At the DFT (r2SCAN) level, CoNi2Pt3Al6 (Pm) (on the lattice of CoNi2Cu3Al6) shows a calculated band-gap energy of 0.0 eV.